formula & symmetry & case & theory & remark & surface energy [J/m²] \\
\hline
YSc3Ni4 & R-3m & (10-10) surface plane, 3.8 Å thick & HSE06 & doubtful: it includes the strain energy of another functional's geometry & 1.41 \\
SrMgZn2F8 & Cmmm & (010) surface plane, 10.6 Å thick & WC & doubtful: it includes the strain energy of another functional's geometry & 0.46 \\
GdCuGa3 & I4mm & (100) surface plane, 4.1 Å thick & PBEsol+SOC & - & 1.23 \\
K2HfH6 & P-62m & (10-10) surface, 21.7 Å film & revTPSS & doubtful: it includes the strain energy of another functional's geometry & 0.40 \\
FeNi6 & R-3 & (10-11) surface plane, 12.3 Å thick & r2SCAN+rVV10 & doubtful: it includes the strain energy of another functional's geometry & 2.96 \\
Ba2Au3 & R-3m & (11-20) surface plane, 11.9 Å thick & HSEsol & doubtful: it includes the strain energy of another functional's geometry & 0.62 \\
CsClF & I4/mmm & (110) surface plane, 6.0 Å thick & r²SCAN & - & 0.12 \\
ZrTiC2 & R-3m & (11-20) surface, 9.5 Å film & PET-OMat-S (machine-learned potential) & - & 3.00 \\
CuHgSI & Pna21 & (100) surface plane, 10.6 Å thick & PET-MAD-S 1.6 (machine-learned potential) & - & 0.18 \\
Cu5Al & P-62m & (10-10) surface, 11.5 Å film & vdW-DF3-opt2 & doubtful: it includes the strain energy of another functional's geometry & 1.89 \\
Cd2Zn3SSe4 & C2 & (100) surface, 13.7 Å film & PET-OMAD-S (machine-learned potential) & - & 0.69 \\
Sr2Ca6Ir & Fm-3m & (111) surface, 13.0 Å film & r2SCAN+SOC & doubtful: it includes the strain energy of another functional's geometry & 0.39 \\
nickel bismuthide & Cmcm & (100) surface plane, 9.2 Å thick & PET-OMat-S (machine-learned potential) & - & 0.72 \\
LaCuRhGe2 & I-4m2 & (100) surface plane, 8.4 Å thick & HSE03 & doubtful: it includes the strain energy of another functional's geometry & 1.21 \\
BaMnRhP2 & I-4m2 & (100) surface plane, 7.8 Å thick & PBEsol & - & 1.38 \\
Sc2NO & C2/c & (010) surface, 12.5 Å film & r2SCAN+rVV10 & - & 2.76 \\